Ti3W5 (Pmm2, #25) by PET-OMAD-S (machine-learned potential) → formation enthalpy 0.02 eV per atom
KNa2TlBrCl3 (Pm, #6) by r2SCAN meta-GGA → computed band gap 3.92 eV
Fe6AlGaSi4 (I4/mmm, #139), +3% [001] uniaxial strain, lateral dimensions fixed by r2SCAN meta-GGA → near-Fermi-level density of states (DOS, window half-width ≈ 0.4 eV) 0.587 states/eV per atom, strain energy Es 11.49 meV atom⁻¹, stress along the uniaxial loading direction (positive for tension) 11.16 GPa
HfAg5 (P4/mmm, #123) by r2SCAN meta-GGA → a-axis length 2.960 Å, unit-cell edge length c 12.30 Å, ρ 11.06 g/cm^3, mean distance to the closest neighbouring atom 2.905 Å
Cs3RbPd2Te3Se (P1, #1) by DFT (PBEsol) (remark: doubtful) → average electron effective mass 0.61 m₀
Cs2Cd2SnTe4 (C2/m) by DFT (PBEsol) (remark: without LO-TO splitting) → highest Γ-point phonon frequency 159 cm-1
Ni6SiAs (P4/mmm, #123) by r2SCAN meta-GGA (remark: doubtful: the average over energy may be far from the value at the Fermi level itself, and can even change the other way) → near-Fermi-level density of states (DOS, window half-width ≈ 0.2 eV) 0.593 states/eV per atom
Ta2MoSi (Ama2, #40) by r2SCAN meta-GGA (remark: doubtful) → electron-phonon interaction constant lambda 0.318, average distance an electron travels between collisions at 300 K 4.463 nm
ordered ScGa0.5Al1.5 (R-3m, #166) by HSE06 hybrid DFT → computed band gap 0.00 eV
In4Al4NAs7 (R3m, #160) by PET-OMat-S (machine-learned potential) → formation enthalpy -0.28 eV per atom
NaAu3HfTe4 (P-43m, #215) by SevenNet-l3i5 (machine-learned potential) (remark: without LO-TO splitting) → highest Γ-point phonon frequency 185 cm-1
PtCd2 (Cmcm, #63) by TM → near-Fermi-level density of states (DOS, window half-width ≈ 0.2 eV) 0.336 states/eV per atom